crystal & symmetry & theory & V/N [Å³/atom] \\
\hline
tetragonal Bi$_5$Ni$_2$ScY$_2$ & P$\bar{4}$m2 & r2SCAN+rVV10 & 25 \\
orthorhombic Cr$_5$B & Pmmm & r2SCAN meta-GGA & 11 \\
orthorhombic WY$_2$N$_4$ & Pnma & r2SCAN meta-GGA & 15 \\
triclinic V$_3$FeZn$_2$O$_{11}$ & P$\bar{1}$ & r2SCAN+U & 12 \\